Computed values

Crystal & Symmetry & System & Method & Remark & Result \\
\hline
SiC & F-43m & Al on Si's site at the Si core of the 30° Shockley partial, Burgers vector 1/6⟨112⟩, line along ⟨110⟩, glide plane (111), core structure: glide set, with its core atoms paired along the line, one defect per 12.3 Å of line & r²SCAN & not checked against measurements & (+1/-1) transition level above the bulk valence band maximum for the defect at the dislocation core 1.00 eV \\
CdTe (cadmium telluride) & F$\bar{4}$3m & interstitial Cu at the Te core of the Frank partial of interstitial type, b = 1/3⟨111⟩, ξ = ⟨110⟩, SF plane (111), best core geometry from the search, supercell length 18.5 Å per defect along the line & r²SCAN & not checked against measurements; includes the potential of a charged line, which depends on the cell & (+1/-1) transition level above the bulk valence band maximum for the defect at the dislocation core 0.70 eV \\
Ge (germanium) & Fd$\bar{3}$m & substitutional S on the Ge site at the 90° Shockley partial dislocation, Burgers vector 1/6⟨112⟩, line along ⟨110⟩, glide plane (111), core structure: glide set, with the double-period reconstruction, one defect per 16.1 Å of line & r²SCAN & not checked against measurements & bulk defect level (+2/+1) above E$_v$ 0.09 eV; bulk defect level (+1/0) above E$_v$ 0.31 eV \\
AlAs (aluminum arsenide) & F$\bar{4}$3m & Zn_Al substitutional defect at a 30° Shockley partial with Al core, Burgers vector 1/6⟨112⟩, line along ⟨110⟩, glide plane (111), core structure: glide set, with its core atoms paired along the line, one defect per 16.1 Å of line & r²SCAN & not checked against measurements; includes the potential of a charged line, which depends on the cell & (+1/-1) transition level above the bulk valence band maximum for the defect at the dislocation core 1.26 eV \\
AlP & F-43m & Si on P's site at the Al core of the 30° Shockley partial, Burgers vector 1/6⟨112⟩, line along ⟨110⟩, glide plane (111), core structure: glide set, with its core atoms paired along the line, one defect per 15.5 Å of line & r²SCAN & not checked against measurements & bulk defect level (+1/0) above E$_v$ 0.05 eV; bulk defect level (0/-1) above E$_v$ 0.49 eV \\
ZnSe (zinc selenide) & F$\bar{4}$3m & Cu_Zn at the Se core of the 30° Shockley partial dislocation, dislocation with b = 1/6⟨112⟩ and u = ⟨110⟩ on the (111) slip plane, lowest-energy core found, one defect per 16.0 Å of dislocation & r²SCAN & not checked against measurements; includes the potential of a charged line, which depends on the cell & (+1/0) transition level above the bulk valence band maximum for the defect at the dislocation core 0.90 eV; (0/-1) transition level above the bulk valence band maximum for the defect at the dislocation core 1.06 eV \\
GaP (gallium phosphide) & F$\bar{4}$3m & substitutional As on the Ga site at the Ga core of the undissociated 60° dislocation, Burgers vector 1/2⟨110⟩, line along ⟨110⟩, glide plane (111), core structure: glide set, with a 5/7 ring and a single period, one defect per 15.4 Å of line & r²SCAN & not checked against measurements & bulk defect level (+2/+1) above E$_v$ 0.43 eV; bulk defect level (+1/0) above E$_v$ 0.87 eV \\
InP (indium phosphide) & F$\bar{4}$3m & Cu_i at the In core of the full 60° dislocation, Burgers vector 1/2⟨110⟩, line along ⟨110⟩, glide plane (111), core structure: glide set, with a 5/7 ring and a single period, one defect per 16.7 Å of line & HSE06 on r²SCAN geometries & not checked against measurements; includes the potential of a charged line, which depends on the cell & (+1/-1) transition level above the bulk valence band maximum for the defect at the dislocation core 0.99 eV \\